r2SCAN+rVV10 predicts that triclinic YInHfTe₅ [P1] has an average volume per atom of 34.5 Å3/atom.

PBEsol gives NiPd2CuAu4 [P4/mmm] a formation enthalpy of -0.03 eV per atom.